Si2Ge3C (space group Imm2), +1% biaxial strain in the (001) plane | r²SCAN (remark: without LO-TO splitting) | ω_max(Γ): 643 cm^-1
TaZn3 (space group P4/mmm, #123) | HSE06 | enthalpy of formation: -0.02 eV per atom
As2CoRh (space group Pmn21, #31) | PBEsol | enthalpy of formation: -0.40 eV per atom
Se4Sn3Zn (space group Amm2, #38) | vdW-DF2 | calculated E_g: 0.28 eV
In5SnSb3Te (space group P1), -3.6% uniaxial strain along [010], other dimensions held | PBEsol | strain-induced change in total energy: 9.668 meV per atom | uniaxial stress (tension positive): -2.541 GPa
Zr4AgGa (space group I422) | PET-OMat-S (machine-learned potential) | cell volume per atom: 21.0 Å3/atom
HfPt4Se9Te (space group P3m1, #156) | HSE06 (remark: doubtful: it includes the strain energy of another functional's geometry) | enthalpy of formation: -0.63 eV per atom
TaIr (space group P4/mmm) | PET-MAD-S 1.6 (machine-learned potential) | B_0: 218 GPa